Calculated properties

HSE06 + Boltzmann transport with a constant mean free path predicts that Y2Al (space group Pnma) (structure optimized with r2SCAN, axes chosen so that c > a > b) (remark: the same calculation in r2SCAN missed its lab check) has an ordinary weak-field Hall coefficient at 295 K (negative if electron-like) (field along a) of 0.735 ×10⁻¹⁰ m³/C, an ordinary weak-field Hall coefficient at 295 K (negative if electron-like) (field along b) of 4.86 ×10⁻¹⁰ m³/C, an ordinary weak-field Hall coefficient at 295 K (negative if electron-like) (field along c) of -9.14 ×10⁻¹⁰ m³/C and an ordinary weak-field Hall coefficient at 295 K (negative if electron-like) (averaged over directions) of -1.18 ×10⁻¹⁰ m³/C.

LAK + Boltzmann transport with a constant relaxation time predicts that antiperovskite La3InN (space group Pm-3m) (relaxed using the r2SCAN functional) (remark: the same calculation in r2SCAN missed its lab check on Hall coefficients for a constant mean free path; without dispersion, so weakly bound layers or chains may lie too far apart) has an ordinary weak-field Hall coefficient at 295 K (negative if electron-like) of -5.27 ×10⁻¹⁰ m³/C.

r²SCAN + spin-orbit coupling + Boltzmann transport with a constant relaxation time gives BaAl2Si2 (space group I4/mmm) (r2SCAN structure) (remark: the same calculation in r2SCAN missed its lab check on Hall coefficients for a constant mean free path; a component's sign depends on the scattering that is assumed) an ordinary weak-field Hall coefficient at 295 K (negative if electron-like) (field along a) of 5.29 ×10⁻¹⁰ m³/C, an ordinary weak-field Hall coefficient at 295 K (negative if electron-like) (field along c) of -5.52 ×10⁻¹⁰ m³/C and an ordinary weak-field Hall coefficient at 295 K (negative if electron-like) (averaged over directions) of 1.69 ×10⁻¹⁰ m³/C.

LAK + Boltzmann transport with a constant mean free path gives Pd5GaP (space group P4/mmm) (relaxed using the r2SCAN functional) (remark: the same calculation in r2SCAN missed its lab check; the lattice has imaginary phonons at 295 K in one or more functionals; the mean Hall coefficient's sign depends on the scattering that is assumed) an ordinary weak-field Hall coefficient at 295 K (negative if electron-like) (field along a) of -2.81 ×10⁻¹⁰ m³/C, an ordinary weak-field Hall coefficient at 295 K (negative if electron-like) (field along c) of -1.23 ×10⁻¹⁰ m³/C and an ordinary weak-field Hall coefficient at 295 K (negative if electron-like) (averaged over directions) of -2.28 ×10⁻¹⁰ m³/C.

HSE06 + Boltzmann transport with a constant mean free path predicts that BaZnSn (space group P63/mmc) (relaxed using the r2SCAN functional) (remark: the same calculation in r2SCAN missed its lab check; the mean Hall coefficient's sign depends on the scattering that is assumed; so anisotropic that a polycrystal's value can lie far from the mean) has an ordinary weak-field Hall coefficient at 295 K (negative if electron-like) (field along a) of -59.9 ×10⁻¹⁰ m³/C, an ordinary weak-field Hall coefficient at 295 K (negative if electron-like) (field along c) of 23.1 ×10⁻¹⁰ m³/C and an ordinary weak-field Hall coefficient at 295 K (negative if electron-like) (averaged over directions) of -32.2 ×10⁻¹⁰ m³/C.

r²SCAN + spin-orbit coupling + Boltzmann transport with a constant mean free path predicts that NaBi (space group P4/mmm) (r2SCAN structure) (remark: the same calculation in r2SCAN missed its lab check; without dispersion, so weakly bound layers or chains may lie too far apart; the lattice has imaginary phonons at 295 K in one or more functionals; a component's sign depends on the scattering that is assumed; so anisotropic that a polycrystal's value can lie far from the mean) has an ordinary weak-field Hall coefficient at 295 K (negative if electron-like) (field along a) of -2.68 ×10⁻¹⁰ m³/C, an ordinary weak-field Hall coefficient at 295 K (negative if electron-like) (field along c) of -1.87 ×10⁻¹⁰ m³/C and an ordinary weak-field Hall coefficient at 295 K (negative if electron-like) (averaged over directions) of -2.41 ×10⁻¹⁰ m³/C.

PBEsol + Boltzmann transport with a constant mean free path gives PtIn (space group C2/m) (r²SCAN geometry, b < c < a setting) (remark: the same calculation in r2SCAN missed its lab check; so anisotropic that a polycrystal's value can lie far from the mean) an ordinary weak-field Hall coefficient at 295 K (negative if electron-like) (averaged over directions) of 0.230 ×10⁻¹⁰ m³/C.

LAK + Boltzmann transport with a constant relaxation time predicts that BaAu2Sn2 (space group P4/nmm) (relaxed using the r2SCAN functional) (remark: the same calculation in r2SCAN missed its lab check on Hall coefficients for a constant mean free path; so anisotropic that a polycrystal's value can lie far from the mean) has an ordinary weak-field Hall coefficient at 295 K (negative if electron-like) (field along a) of 5.17 ×10⁻¹⁰ m³/C, an ordinary weak-field Hall coefficient at 295 K (negative if electron-like) (field along c) of -2.01 ×10⁻¹⁰ m³/C and an ordinary weak-field Hall coefficient at 295 K (negative if electron-like) (averaged over directions) of 2.78 ×10⁻¹⁰ m³/C.

r²SCAN + spin-orbit coupling + Boltzmann transport with a constant relaxation time predicts that NbPt3 (space group P21/m) (r²SCAN geometry, a < b < c setting) (remark: the same calculation in r2SCAN missed its lab check on Hall coefficients for a constant mean free path; the mean Hall coefficient's sign depends on the scattering that is assumed; so anisotropic that a polycrystal's value can lie far from the mean) has an ordinary weak-field Hall coefficient at 295 K (negative if electron-like) (averaged over directions) of -0.392 ×10⁻¹⁰ m³/C.

LAK + Boltzmann transport with a constant relaxation time predicts that Heusler Au2ZrIn (space group Fm-3m) (r2SCAN structure) (remark: the same calculation in r2SCAN missed its lab check on Hall coefficients for a constant mean free path) has an ordinary weak-field Hall coefficient at 295 K (negative if electron-like) of -4.29 ×10⁻¹⁰ m³/C.

PBEsol + Boltzmann transport with electron-phonon scattering gives HgCd2 (space group I4/mmm) (remark: the same calculation in r2SCAN missed its lab check on Hall coefficients for a constant mean free path; the functionals disagree on the Hall coefficient's sign) an ordinary weak-field Hall coefficient at 295 K (negative if electron-like) (field along a) of 0.268 ×10⁻¹⁰ m³/C, an ordinary weak-field Hall coefficient at 295 K (negative if electron-like) (field along c) of -0.301 ×10⁻¹⁰ m³/C, an ordinary weak-field Hall coefficient at 295 K (negative if electron-like) (averaged over directions) of 0.078 ×10⁻¹⁰ m³/C and a phonon-limited Hall mobility at 295 K (from the means over directions) of 0.70 cm²/(V s).

PBEsol + Boltzmann transport with a constant relaxation time gives Lu2MgGe2 (space group P4/mbm) (relaxed using the r2SCAN functional) (remark: the same calculation in r2SCAN missed its lab check on Hall coefficients for a constant mean free path) an ordinary weak-field Hall coefficient at 295 K (negative if electron-like) (field along a) of 0.712 ×10⁻¹⁰ m³/C, an ordinary weak-field Hall coefficient at 295 K (negative if electron-like) (field along c) of 14.1 ×10⁻¹⁰ m³/C and an ordinary weak-field Hall coefficient at 295 K (negative if electron-like) (averaged over directions) of 5.18 ×10⁻¹⁰ m³/C.